r2SCAN predicts that ZnMg3O4 [R-3m] has a mean atomic volume of 9.4 A^3/atom.